Calculated properties

- Ta5SiSb2 (I4/mcm): r²SCAN+rVV10 formation energy per atom -0.26 eV atom⁻¹
- CaGe₃Si₄ (P-3m1, trigonal): r²SCAN with the gap of HSE06, with independent particles film extinction coefficient at 365 nm 2.24, film refractive index at 365 nm 4.46
- KTaWSi4N8 (Pmm2): hybrid DFT (HSE06) calculated VBM–CBM gap 0.96 eV
- NaSbSnZn (P2₁2₁2₁, orthorhombic), temperature: 600, bands: hse06, carriers: holes, doping: 19: perturbation theory (r²SCAN) high-frequency dielectric constant used as input to AMSET 17.3
- AgZn2BO4 (I-42m), (102) surface: DFT (r2SCAN) VBM depth below vacuum 5.82 eV
- TlFeF4 (P21/m): r²SCAN+U bulk modulus K 40 GPa
- N₂ScTi (R-3m, rhombohedral), wavelength: 633, thickness: 10: r²SCAN, for the best-conducting or the mean polarisation lowest plasmon energy for the most conductive or the average polarisation 1.98 eV
- germanium(II) selenide (GeSe) (Pca2₁, orthorhombic): r²SCAN+D4 density ρ 5.29 g/cm3 [observed: GeSe (orthorhombic, Pnma): density = 5.6 g/cm³ (298 K)]
- Ni2Zr3S6 (P31m): r²SCAN+rVV10 formation energy per atom -1.52 eV atom⁻¹
- Cd2ZnS3 (Imm2): r²SCAN, averaged at 300 K, over all directions direction-averaged hole mass 0.80 m_e
- AgHg3 (P-6m2), (20-21) surface: DFT (LDA) surface energy 0.49 J/m²
- beryllium diphosphide (BeP₂) (P2₁/c, monoclinic): DFT (r2SCAN) density ρ 2.42 g/cm3, energy relative to competing phases -213 meV per atom, cohesion energy 3.92 eV atom⁻¹ [observed: BeP2 (phase not stated): density = 2.49 g/cm³]
- BrGe₂ISi₂ (P3m1, trigonal): rev-vdW-DF2 density ρ 4.16 g/cm3, energy relative to competing phases 65 meV per atom
- ZrNb2WO4(AsO4)4 (P4): r²SCAN+rVV10 volume 12.4 Å^3/atom
- CuHf₂ScTe₂Ti₃ (Amm2, orthorhombic): r²SCAN+rVV10 shear modulus of elasticity 65 GPa, Young's modulus 165 GPa
- CuO₇Ta₂Zn (Pca2₁, orthorhombic): r²SCAN+U formation energy per atom -2.48 eV atom⁻¹
- Ni₉Sr (P-1, triclinic): DFT (r2SCAN) (remark: the magnetic order is undecided) total magnetic moment per atom 0.61 μB per atom
- Ba₄CaCo₂N₄ (P2₁/c, monoclinic): DFT (r2SCAN) volume 23.4 Å^3/atom
- GeK₃ (P1, triclinic): DFT (r2SCAN) formation energy per atom -0.10 eV atom⁻¹
- N₆WZr₃ (Cmc2₁, orthorhombic): Boltzmann equation in r²SCAN proportion of the phonon thermal conductivity due to interband tunnelling at 300 K in r2SCAN 6.00 %, lattice thermal conductivity anisotropy ratio κ_max/κ_min at 300 K (BTE, r2SCAN) 1.67, lattice thermal conductivity along the least conductive direction at 300 K (BTE, r2SCAN) 4.63 W/m-K, mean fractional phonon linewidth ⟨Γ/ω⟩ at T = 300 K from r²SCAN 1.7 %, isotropic average of the lattice thermal conductivity tensor at 300 K (Boltzmann transport, r2SCAN meta-GGA) 6.48 W/m-K
- Pt2Cu5Ge (Pbam): DFT (r2SCAN) density ρ 12.57 g/cm3, energy relative to competing phases 15 meV per atom, cohesion energy 4.52 eV atom⁻¹, density of states at the Fermi level 0.36 per eV per atom
- W3MoRe2C6 (P-6): DFT (r2SCAN) total magnetic moment per atom 0.00 μB per atom
- IrPt (R-3m, rhombohedral): the Boltzmann equation for a metal (on r²SCAN's electron-phonon coupling, with PBEsol's spin-orbit correction) r2SCAN electron mean free path at 300 K, including any spin-orbit correction 4.8 nm, phonon-limited electrical resistivity at 300 K (r2SCAN, including any spin-orbit correction) 12.75 uOhm cm, r2SCAN resistivity of a square wire of width 8 nm at 300 K, including any spin-orbit correction 16.0 uOhm cm, r2SCAN Drude scattering time τ of electrons at 300 K, including any SOC correction 7.9 fs, ratio of the largest to the smallest principal resistivity 1.52, electron-phonon resistivity at 300 K along the direction of highest conductivity 11.30 uOhm cm
- Hf₂N₃Nb₃O₉Ti (P2₁, monoclinic): hybrid DFT (HSE06) high-frequency dielectric constant 6.30, lowest zone-centre optical mode frequency 66 cm⁻¹, maximum zone-center phonon frequency with LO-TO splitting 834 cm⁻¹